* AlGaBa$_2$ [R3m]: r²SCAN+D3(BJ) calculated energy gap 0.00 eV
* PbIn2SnO6 [R-3]: DFT (r2SCAN) calculated energy gap 2.31 eV
* MnCo2Zn3 [Cmmm], +1% biaxial strain in the (001) plane: MS0 calculated energy gap 0.00 eV
* Hg$_3$MgSe$_4$ [R3m]: DFT (PBEsol) calculated energy gap 0.00 eV
* Ga$_3$Ba$_3$Si$_2$SbO$_{14}$ [P321]: LAK calculated energy gap 4.43 eV
* VRe$_3$S$_6$Se$_2$ [P3m1]: HSEsol calculated energy gap 0.00 eV
* Ga$_2$Pt$_2$ScSr [P$\bar{3}$m1]: HSEsol calculated energy gap 0.00 eV
* ZnCaSi [P$\bar{6}$m2]: SCAN+rVV10 calculated energy gap 0.00 eV
* Ni$_4$CaSrF$_{12}$ [C2/m], under biaxial strain of +2% in the (001) plane, other dimensions fixed: hybrid DFT (HSE06) calculated energy gap 6.29 eV
* WTaSSe$_3$ [P$\bar{3}$m1]: SCAN+rVV10 calculated energy gap 0.00 eV
* Cd$_5$ZnBa$_5$ [Amm2], under biaxial strain of +2% in the (001) plane, other dimensions fixed: r²SCAN+SOC calculated energy gap 0.00 eV
* Ni$_2$UB$_2$C [I4/mmm], +2.25% uniaxial deformation along [110]: DFT (r2SCAN) calculated energy gap 0.00 eV
* Al$_5$CoPt$_4$ [P4/mmm], shear strain of +1.5% between the [001] and [100] directions: DFT (r2SCAN) calculated energy gap 0.00 eV
* Cd$_2$Mg$_2$TeSe$_3$ [Pm]: hybrid DFT (HSE06) calculated energy gap 2.23 eV
* TaTi3Bi2P2 [P3m1]: DFT (r2SCAN) calculated energy gap 0.00 eV
* InNb$_8$ [I4/mmm]: DFT (LDA) calculated energy gap 0.00 eV
* Ga$_4$Y$_3$GdO$_{12}$ [Pm]: hybrid DFT (HSE06) calculated energy gap 5.77 eV
* Ba3Fe2GeO9 [P-3m1]: hybrid DFT (HSE06) calculated energy gap 0.00 eV
* HfBaAsPO$_8$ [Cm], (100)-plane biaxial strain: +0.8%: hybrid DFT (HSE06) calculated energy gap 6.45 eV
* C$_2$H$_6$IP [Pbca]: r²SCAN+D3(BJ)-ATM calculated energy gap 3.19 eV
* SnPb$_5$S$_3$Te$_3$ [P3m1]: r²SCANh calculated energy gap 0.96 eV
* Pd2NiSn4 [R-3m], +4.5% uniaxial strain along [1-100], other dimensions held: DFT (r2SCAN) calculated energy gap 0.00 eV
* C$_7$H$_8$N$_4$Se [P2$_1$]: HSE06+D3(BJ) calculated energy gap 3.19 eV
* C$_6$H$_{16}$Al$_2$Cl$_4$N$_2$ [P$\bar{1}$], -0.5% uniaxial deformation along [010]: HISS calculated energy gap 7.72 eV